Calculated properties

[r2SCAN meta-GGA] cubic Ag1 F6 Tl1 V1 in F-43m, biaxial ε∥ = -4.5%, (111) plane: atomic volume = 16.8 Å3/atom
[rVV10] monoclinic Hf1 Pt1 S6 V1 in Cm: modulus of rigidity (Hill average) = 23.79 GPa, Young's modulus (Voigt–Reuss–Hill average) = 60.01 GPa, largest on-site spin moment = 1.033 μ_B, Poisson's ratio νH in the Hill approximation = 0.261
[r2SCAN meta-GGA] MgZrPt in P-62m: formation enthalpy = -0.82 eV/atom
[PBEsol+D3] rhombohedral S1 Se1 Zn2 in R3m: hole conductivity effective mass (directional harmonic mean) = 0.293 mₑ
[r2SCAN meta-GGA] BaCu2S2 in I4/mmm, +1.8% shear strain between [001] and [100] (remark: doubtful: the differences between the cells may be largely numerical noise or rounding; without LO-TO splitting): highest-frequency Γ mode without LO–TO splitting = 297 cm-1
[HSE03] tetragonal Au4 Sc3 in I4/mmm, at the lattice parameters of Sc3Cu4: N(E) within ~0.2 eV of EF = 0.691 states/eV per atom
[r2SCAN meta-GGA] Cs2FeBrF6 in I4/mmm, spins alternating (001) planes: calculated Eg = 1.12 eV
[r2SCAN+rVV10] monoclinic Ge2 I6 Sr1 in C2/m, biaxial ε∥ = +2%, (001) plane (remark: doubtful: two programs disagree under rev-vdW-DF2): hole conductivity effective mass (directional harmonic mean) = 0.886 mₑ
[SG4] Mg2SnTe4 in I-42m: elastic Debye temperature θD = 139.6 K
[GGA-PBEsol] FePd5Sb in P4/mmm, -0.75% uniaxial strain along [110]: average strain perpendicular to the loading direction = 0.242 %
[HISS] hexagonal Co1 Ni3 in P6_3/mmc, biaxial ε∥ = +1.2%, (0001) plane (remark: doubtful: the run may have ended in a false, metastable or unconverged electronic or spin state): N(E) within ~0.2 eV of EF = 0.282 states/eV per atom, DOS spin polarization near EF = -11.90 %, largest on-site spin moment = 2.098 μ_B [experiment: unstrained Co1 Ni3 (Fm-3m): ordered moment = 1.9 μB (for Co, neutron diffraction)]
[MACE-MPA-0 (machine-learned potential)] tetragonal C1 N1 Zr4 in I-4m2: elastic constant C44 = 82.05 GPa, Poisson's ratio νH in the Hill approximation = 0.280, aggregate compressional wave velocity VP = 6.112 km s⁻¹, transverse elastic wave velocity in the polycrystal = 3.378 km s⁻¹, elastic Debye temperature θD = 438.1 K
[optB88-vdW] rock-salt SrO: elastic Debye temperature θD = 452.6 K [experiment: Debye temperature = 446 K (rock salt, calorimetric, from very high temperature heat capacity)]
[HSE06 hybrid DFT] monoclinic Co7 Fe2 Pd3 in Cm: calculated Eg = 0.00 eV
[r2SCAN+D3(BJ)] orthorhombic C1 Te2 in Cmce, P = 3 GPa: atomic volume = 26.7 Å3/atom
[r2SCAN+D3(BJ)] trigonal Re1 S2 Se4 Ta2 in P3m1: atomic volume = 21.4 Å3/atom